Simulation summary

Formula, Symmetry, Theory, Formation energy [eV/atom]
Lu2CN2O2, "P-3m1, trigonal", SevenNet-0 (machine-learned potential), -2.3